First-principles data

| crystal | space group | system | method | remark | result |
|---|---|---|---|---|---|
| Mg2Zn2S3Te (010) | Cm | 6.0 Å thin film | HSE06 | - | mean distance to the nearest neighbour 2.369 Å; distance between the film's outermost nuclei 4.835 Å; shortest distance between two atoms 2.269 Å |
| LaY3As4 | Cmmm | neutral Y-on-La antisite, 32-atom cell, from the pure elements | HSE06 | doubtful: it includes the strain energy of another functional's geometry | defect formation energy 0.0 eV |